Simulation summary

Sc2As in P4/nmm, (001) surface, 14.8 Å film / TASK / E_vac − EF 1.47 eV
Hf6GaBi2 in P-62m, (10-10) surface, 6.6 Å film / r²SCAN / E_vac − EF 3.90 eV
AuCu4 in I4/mmm, no. 139, (101) slab, 10.7 Å film / MS0 / E_vac − EF 4.61 eV
SrMgPdAg in R3m, (11-20) surface, 4.6 Å film / HSE06 (remark: doubtful) / E_vac − EF 3.44 eV
W5Ag in Cmmm, no. 65, (010) slab, 13.9 Å film / mBEEF / E_vac − EF 4.33 eV
Ta2Pt4Ni3, film with its surfaces parallel to the (001) planes, about 8 Å thick (on the ordered crystal's own axes) / PBEsol+SOC / E_vac − EF 4.88 eV
Sc3Ru2NiSn3, film with its surfaces parallel to the (10-10) planes, about 13 Å thick (on the ordered crystal's own axes), with Lu for the outermost Sc / HSE06 / E_vac − EF 3.73 eV
AuZnGe in F-43m, no. 216, (110) slab, 10.7 Å film / HSE06 / E_vac − EF 4.68 eV
Ti6GaN, (11-20) film, about 12 Å thick (on the ordered crystal's own axes), with Zr for the outermost Ti / r²SCAN / E_vac − EF 3.45 eV
Au2AgZn in P4/mmm, no. 123, (110) slab, 6.3 Å film / r²SCAN / E_vac − EF 4.61 eV
LaPtRhGe2, film with its surfaces parallel to the (100) planes, about 8 Å thick (on the ordered crystal's own axes) / N12 / E_vac − EF 3.68 eV
MgSc6Cu5 in Cmmm, (010) surface, 6.9 Å film / BEEF-vdW / E_vac − EF 3.56 eV
Sb4STe5, neutral S antisite on the Sb site (S_Sb) (site 3 of 4) in a sheet, 20-atom cell / r²SCAN (remark: doubtful) / E_vac − EF 5.13 eV
ZrCuSn in Pnma, (010) surface, 6.5 Å film / LDA / E_vac − EF 4.20 eV
Zr2Ir6B in Fm-3m, no. 225, (111) slab, 18.6 Å film / r²SCAN+SOC / E_vac − EF 5.21 eV
In2AsSb in P4/nmm, no. 129, (101) slab, 8.5 Å film / r²SCAN / E_vac − EF 4.12 eV
Nb3W2Mo in P4mm, (110) surface, 4.5 Å film / PBEsol / E_vac − EF 4.51 eV
CaZn2GaSi in I-4m2, no. 119, (100) slab, 4.0 Å film / LDA / E_vac − EF 4.34 eV
La6NSe3S2 in C2/m, no. 12, (010) slab, 18.4 Å film / WC / E_vac − EF 2.39 eV
Au3Cu2, (001) film, about 13 Å thick ({111} on the underlying tetragonal axes) / LDA / E_vac − EF 5.23 eV
Hf2Ni2AlSb in I-42d, (100) surface, 10.5 Å film / PBEsol / E_vac − EF 4.09 eV
MnNi2Cu in I4/mmm, no. 139, (100) slab, 3.6 Å film / r²SCAN / E_vac − EF 4.43 eV
Mo2P3As in Cm, (010) surface, 6.3 Å film / LDA / E_vac − EF 4.84 eV
Sc2Pt2Ga in Immm, no. 71, (100) slab, 8.5 Å film / mBEEF / E_vac − EF 4.26 eV
SrGaN in P4/nmm, (100) surface, 13.2 Å film / vdW-DF2 / E_vac − EF 3.17 eV
Au2In in I4/mcm, (101) surface, 9.1 Å film / PBEsol / E_vac − EF 4.65 eV
MgHfSn2 in R-3m, no. 166, (11-20) slab, 8.3 Å film / r²SCAN / E_vac − EF 3.87 eV
V6Mo, (100) film, about 9 Å thick ({332} on the underlying cubic axes), with Nb for the outermost V / r²SCAN / E_vac − EF 3.61 eV
Nb3Ge2 in P4/mbm, no. 127, (100) slab, 13.6 Å film / PBEsol / E_vac − EF 4.31 eV
SrPd2Al in P6_3/mmc, no. 194, (10-10) slab, 7.5 Å film / PBEsol / E_vac − EF 3.29 eV
Ti3WRu4 in R-3m, no. 166, (11-20) slab, 8.6 Å film / r²SCAN / E_vac − EF 4.60 eV
Pd2Ni in Immm, no. 71, (110) slab, 10.8 Å film / r²SCAN+rVV10 / E_vac − EF 4.92 eV